DFT results

formula & symmetry & case & functional & calculated largest gap near E$_{F}$ [eV] & calculated energy gap between occupied and unoccupied states [eV] \\
\hline
InGa$_{2}$P$_{3}$ & I$\bar{4}$m2 & neutral $\mathrm{V_{In}}$, 30-atom cell & r2SCAN+D3(BJ) & 1.255 & 0.000 \\
W$_{3}$S$_{4}$Se$_{2}$ & Cm & neutral $\mathrm{V_{W}}$ (next to 5 S and 1 Se), 27-atom cell & rev-vdW-DF2 & 0.638 & 0.000 \\